Computed values

Formula; Symmetry; System; Functional; Remark; Result
Cd₂S₃Zn; Cmc2₁; temperature: 600, bands: hse06, carriers: electrons, doping: 19; perturbation theory (r2SCAN); -; electronic permittivity, as AMSET was given it 5.4
B₆Ga₂Ni₂₁; Fm-3m; -; r²SCAN; the magnetic order is undecided; "largest atomic moment 0.70 μB; magnetisation 0.08 T; size of the spin polarisation at Fermi level 34 %; lead of parallel spins over the best other order 16 meV per magnetic atom"